Within DFT-r2SCAN, a Sb_Te center (next to 4 Cd) in Mg3Cd3Se4Te2 (P3m1) (substituted fraction x = 1/8) is found to have a ΔE_sub of 1.57 eV.
Within DFT-PBEsol, ordered Ta2Ge0.5Si0.5 (P4/mcc) is found to have an elastic constant C33 of 317.9 GPa, an elastic constant C44 of 129.8 GPa, a Poisson's ratio (Voigt–Reuss–Hill average) of 0.291, an isotropic aggregate VP of 5.074 km s⁻¹, a vt (polycrystal) of 2.754 km s⁻¹ and a ΘD (elastic) of 361.8 K.